crystal, system, functional, remark, quadrupole coupling C_Q of ¹⁷O [MHz]
amorphous In-Ga mixed oxide with a molar In-to-Ga ratio of 2:1, "O atom (bonded to 2 In and 1 Ga; 1.64 Å from the defect) at interstitial H (charge +1; as a hydroxyl; nearest metals Ga at 2.3 Å, In at 2.4 Å, Ga at 2.6 Å, In at 3.0 Å and In at 3.4 Å)", HSE06 on r2SCAN geometries, "such values missed their lab check; a learned potential made the glass; the sign means little, as η is near 1", 2.50